Calculated properties

formula, space group, case, theory, remark, calculated direct band gap [eV]
monoclinic Rb5H3Cl2(010) surface, C2/m, 4.3 Å film, r²SCAN+D4, "doubtful: the cells may differ in a second way, such as a distortion that only some of them made, so their differences needn't come from the stated change", 3.429
monoclinic AlSr2GeP(010) surface, P21/m, 12.7 Å film, DFT (r2SCAN), -, 0.626
Rb2ZrBr6, Fm-3m, -, evGW0@r²SCAN, -, 5.544
monoclinic YHOS(010) surface, P21/m, 5.8 Å film, HISS, -, 4.268
In2PbF4, I4/mmm, "sheet, 1 layer", HISS+SOC, -, 3.557
monoclinic Al3Ga2As5(010) surface, Cm, 4.0 Å film, HSE03, -, 2.474
Pb4CdS3Se2, R3m, "(11-20) surface, 6.2 Å film", hybrid DFT (HSE06), doubtful: the cell's symmetry or starting geometry may have kept it from a lower structure, 1.391
rhombohedral SnCd2Pb2Se5(11-20) surface, R-3m, 4.2 Å film, hybrid DFT (HSE06), -, 2.134